{"compound": "Hf on In's site near the interface of amorphous HfO2 on amorphous In2O3", "system": "3.0 Å into the amorphous In2O3 from interface 1", "method": "HSE06", "remark": "one site in one model; the glass itself may hold the carrier; includes a wider rearrangement of the stack; this method missed its lab check", "ε(+3/+1) − E_VBM, a-In2O3 [eV]": 1.07}